{"compound": "rupture of the Si–N linkage of Si(NHSiH3)2F-NHSiH3, a molecular model of silicon nitride, by HF together with H3PO4 in aqueous medium", "system": "3 additional explicit water molecules, 1 M preassociated etchant, associative pathway", "method": "ωB97M-V/SMD//B3LYP-D4", "remark": "this method missed its lab check; the change with temperature is unreliable; another of the molecules may react from a side branch more easily; rough, as its top isn't a saddle; ωB97M-V's Si-N barriers are far below those from measured etch rates", "Δ‡G at 80 °C (greatest increase from the reactants or any preceding local minimum) [kJ/mol]": 49.9, "base-10 logarithm of the per-bond Eyring rate in s⁻¹ at 80 °C and a pre-associated etchant concentration of 1 mol L⁻¹": 5.5, "Δ‡G at 160 °C (greatest increase from the reactants or any preceding local minimum) [kJ/mol]": 66.1, "base-10 logarithm of the per-bond Eyring rate in s⁻¹ at 160 °C and a pre-associated etchant concentration of 1 mol L⁻¹": 5.0}
{"compound": "aqueous-phase scission of the silicon–oxygen bond in Si(OSiH3)F2-OSiH3 (a molecular model for SiO2) by the HF2⁻ ion", "system": "1 extra explicit H2O, etchant concentration 1 mol/L, stepwise via adduct", "method": "ωB97M-V/SMD//B3LYP-D4", "remark": "this method missed its lab check; the change with temperature is unreliable; with so few waters the barrier may be far off", "Δ‡G at 80 °C (greatest increase from the reactants or any preceding local minimum) [kJ/mol]": 47.2, "log10 of the Eyring rate constant per bond (s⁻¹) at 80 °C and 1 M etchant": 5.9}
{"compound": "the aqueous cleavage of the Si-H bond of SiH(SiH3)2-H (a cluster model of silicon) by HF", "system": "4 further explicit waters, etchant at 1 mol/L, associative path", "method": "ωB97M-V/SMD//B3LYP-D4", "remark": "this method missed its lab check; the change with temperature is unreliable", "Δ‡G at 80 °C (greatest increase from the reactants or any preceding local minimum) [kJ/mol]": 97.1, "log10 of the Eyring rate constant per bond (s⁻¹) at 80 °C and 1 M etchant": -1.5}
{"compound": "aqueous cleavage of the Si-N bond of SiCl(OH)2-NHSiH3 (a cluster model of nitride with leftover Cl) by F⁻ with NH4⁺", "system": "3 additional explicit water molecules, 1 M preassociated etchant, associative pathway", "method": "ωB97M-V/SMD//B3LYP-D4", "remark": "this method missed its lab check; the change with temperature is unreliable; ωB97M-V's Si-N barriers are far below those from measured etch rates", "Δ‡G at 80 °C (greatest increase from the reactants or any preceding local minimum) [kJ/mol]": 68.5, "base-10 logarithm of the per-bond Eyring rate in s⁻¹ at 80 °C and a pre-associated etchant concentration of 1 mol L⁻¹": 2.7}
{"compound": "the aqueous cleavage of the Ga-N bond of [Ga(OH)3-NH2]⁻ (a cluster model of GaN in an alkali) by H3PO4", "system": "3 further explicit waters, etchant at 1 mol/L, a path on which the metal first binds the new group", "method": "ωB97M-V/SMD//B3LYP-D4", "remark": "this method missed its lab check; the change with temperature is unreliable; the metal has fewer neighbors than in many solids, so may react far more easily than its film; the metal may hold too few waters; ωB97M-V's barriers on metals are below measured ones", "Δ‡G at 80 °C (greatest increase from the reactants or any preceding local minimum) [kJ/mol]": 30.4, "log10 of the Eyring rate constant per bond (s⁻¹) at 80 °C and 1 M etchant": 8.4, "Δ‡G at 160 °C (greatest increase from the reactants or any preceding local minimum) [kJ/mol]": 30.3, "log10 of the Eyring rate constant per bond (s⁻¹) at 160 °C and 1 M etchant": 9.3}
{"compound": "aqueous-phase scission of the scandium–nitrogen bond in ScF2(H2O)-NHSc(OH)2(H2O) (a molecular model for ScN) by the HF2⁻ ion", "system": "microsolvated by 3 extra waters, 1 mol/L etchant, metal binds the entering ligand first", "method": "ωB97M-V/SMD//B3LYP-D4", "remark": "this method missed its lab check; the change with temperature is unreliable; the metal has fewer neighbors than in many solids, so may react far more easily than its film; the metal may hold too few waters; ωB97M-V's barriers on metals are below measured ones; forms with a further bridge, which can be much lower, were left out", "Δ‡G at 80 °C (greatest increase from the reactants or any preceding local minimum) [kJ/mol]": 48.6, "log10 of the Eyring rate constant per bond (s⁻¹) at 80 °C and 1 M etchant": 5.7}
{"compound": "breaking of the Sc-O bond by H3PO4(aq) in scandium silicate modeled as the cluster Sc(OH)2(H2O)-OSi(OH)3", "system": "microsolvated by 3 extra waters, 1 mol/L etchant, metal binds the entering ligand first", "method": "ωB97M-V/SMD//B3LYP-D4", "remark": "this method missed its lab check; the change with temperature is unreliable; the metal has fewer neighbors than in many solids, so may react far more easily than its film; the metal may hold too few waters; ωB97M-V's barriers on metals are below measured ones; forms with a further bridge, which can be much lower, were left out", "Δ‡G at 80 °C (greatest increase from the reactants or any preceding local minimum) [kJ/mol]": 53.5, "log10 of the Eyring rate constant per bond (s⁻¹) at 80 °C and 1 M etchant": 5.0, "Δ‡G at 160 °C (greatest increase from the reactants or any preceding local minimum) [kJ/mol]": 55.2, "log10 of the Eyring rate constant per bond (s⁻¹) at 160 °C and 1 M etchant": 6.3}
{"compound": "aq. H2O2 oxidation of In(OH)2(H2O)-AsH2 (In-As bond, InAs cluster model)", "system": "2 extra explicit H2O, [etchant] = 1 M, multistep oxidation pathway", "method": "ωB97M-V/SMD//B3LYP-D4", "remark": "this method missed its lab check; the change with temperature is unreliable; probably too high, as this functional overestimates saddles with a long O-O bond; the metal has fewer neighbors than in many solids, so may react far more easily than its film; the metal may hold too few waters; ωB97M-V's barriers on metals are below measured ones", "Δ‡G at 80 °C (greatest increase from the reactants or any preceding local minimum) [kJ/mol]": 126.1, "log10 of the Eyring rate constant per bond (s⁻¹) at 80 °C and 1 M etchant": -5.8}